We ran transition-state theory on HSE06-D3(BJ)//r²SCAN+rVV10 on the reaction N-WF3(NH2)2* + NH3 → N-WF2(NH2)3* + HF (co-reactant's ligand exchange; following N-H* + WF6 → N-WF5* + HF and then N-WF5* + NH3 → N-WF4(NH2)* + HF and then N-WF4(NH2)* + NH3 → N-WF3(NH2)2* + HF; the grafted W is bonded to one N of the surface; one surface proton has also moved) on NH2/NH-terminated β-Si3N4(0001) (6.0 and 6.0 nm⁻², respectively) (1.50 nm² surface cell) (remark: r2SCAN+rVV10 missed its lab check on barriers; a higher saddle may lie on the way; other bonds change too; the products lie above the transition state; this method's largest rise lies between other states) and found that its log10 of the rate constant of crossing the barrier in s⁻¹ (from the adsorbed state, 100 °C) is 6.0, its log10 of the rate constant of crossing the barrier in s⁻¹ (from the adsorbed state, 200 °C) is 7.9, its log10 of the rate constant of crossing the barrier in s⁻¹ (from the adsorbed state, 300 °C) is 9.1 and its log10 of the rate constant of crossing the barrier in s⁻¹ (from the adsorbed state, 400 °C) is 10.0. When the etch step (*O)2SiF2 + HCl(g) → (*O)SiClF2 + *OH (HCl breaking the Si-O back bond; once the site has reacted with 1 HF) on α-cristobalite SiO2(101) with 4.9 NH2 per nm² (1.63 nm² cell) is calculated with transition-state theory on HSE06-D3(BJ)//r²SCAN+rVV10 with a CCSD(T) cluster correction (remark: r2SCAN+rVV10 missed its lab check on barriers; a proton is already shared or passed in the adsorbed state; the surface is metastable, as it has a lower form), the log10 of the rate constant of crossing the barrier in s⁻¹ (from the adsorbed state, 25 °C) is -16.3, the log10 of the rate constant of crossing the barrier in s⁻¹ (from the adsorbed state, 250 °C) is -4.0 and the log10 of the rate constant of crossing the barrier in s⁻¹ (from the adsorbed state, 600 °C) is 2.5. When the reaction Si-H* + ZrI4 → Si-ZrI3* + HI (ligand exchange on a hydrogen-ended surface) on Si(100)-(2×1) with a monolayer of hydrogen (one H on every dimerized Si) (1.18 nm² surface cell) is calculated with transition-state theory on rev-vdW-DF2//r²SCAN+rVV10 (remark: not checked against measurements), the log10 of the rate constant of crossing the barrier in s⁻¹ (from the adsorbed state, 300 °C) is -0.2 and the log10 of the rate constant of crossing the barrier in s⁻¹ (from the adsorbed state, 400 °C) is 1.7. When the etch step (*Ge)GeF3 + *Ge-F → *Ge + *Ge + GeF4(g) (GeF4 leaving, with a neighbour's F; once the site has reacted with 2 F2) on fluorine-terminated germanium (110) with one Ge-F bond per top-layer atom (1.36 nm² supercell) is calculated with transition-state theory on HSE06-D3(BJ)//r²SCAN+rVV10 with a ωB97M-V cluster correction (remark: r2SCAN+rVV10 missed its lab check on barriers), the log10 of the rate constant of crossing the barrier in s⁻¹ (25 °C) is -6.0, the log10 of the rate constant of crossing the barrier in s⁻¹ (250 °C) is 2.1 and the log10 of the rate constant of crossing the barrier in s⁻¹ (600 °C) is 6.4.